{"formula": "an O vacancy with added NH near the interface of orthorhombic Hf0.5Zr0.5O2(100) on amorphous SiO2", "case": "0.3 Å into the orthorhombic Hf0.5Zr0.5O2 from interface 1", "xc": "TASK", "remark": "one site in one model; a metastable level in HSE06; a nearby site is lower; a lower state of another sort isn't counted; includes a wider rearrangement of the stack; its depth differs with its charge; the same calculation in HSE06 missed its lab check", "transition level above valence band of orthorhombic Hf0.5Zr0.5O2 (+2/+1) [eV]": 0.91}
{"formula": "an O vacancy near the interface of orthorhombic Hf0.5Zr0.5O2(100) on amorphous Al2O3", "case": "4.2 Å into the amorphous Al2O3 from interface 1, at a site bonded to 3 Al", "xc": "TASK", "remark": "one site in one model; a metastable level in HSE06; not converged with the cell's size; a lower structure may be missing; the same calculation in HSE06 missed its lab check", "transition level above valence band of orthorhombic Hf0.5Zr0.5O2 (+2/+1) [eV]": 3.84}